DFT results

Mg2CdGeSe4 (space group Cm) | rev-vdW-DF2 (remark: doubtful: the result may have an error that comes from the set-up or the analysis) | mean distance from the Se site to its first shell of neighbours: 2.769 Å
ZrMo2Se8 (space group C2/m) | r2SCAN+D3(BJ) | mean distance from the Se site to its first shell of neighbours: 2.440 Å
Nb3VSe10 (space group Pm) | r2SCAN | mean distance from the Se site to its first shell of neighbours: 2.485 Å
C8H18N2Se4 (space group C2/m) | HSE06+D3 | mean distance from the Se site to its first shell of neighbours: 1.824 Å